InGaZnO4 (R3m) containing 1.4×10²¹ cm⁻³ of Mn_Ga defects (11.1% of Ga sites), crystal with separate Ga and Zn layers, neutral dopants in a periodic supercell, undoped r2SCAN lattice parameters, without SOC by TASK on r2SCAN geometries (remark: not checked against measurements) → computed average energy of the spin-majority Mn d gap state, referenced to the valence-band maximum 2.04 eV, computed bottom of the majority-spin manganese d band inside the band gap above the valence-band edge 1.99 eV, computed upper edge of the majority-spin manganese d level in the band gap above the valence-band maximum 2.06 eV, filling fraction of the majority-spin Mn d state in the bandgap 0.0 %, localisation on the Mn atom of the majority-spin in-gap Mn d band 58 %